DFT results

compound	system	functional	remark	log10 of the binding constant at 25 °C
CH4N2S binding to [Ga(H2O)6]³⁺ in water (giving [Ga(CH4N2S)(H2O)5]³⁺ + H2O)	ligand, in any protonation state: thiourea	DLPNO-CCSD(T)/CBS//B3LYP-D4 plus ωB97M-V/SMD solvation with no outer waters	the same calculation in ωB97M-V/SMD missed its lab check; the method's mean absolute error on like measurements is 9.5 log units	-0.8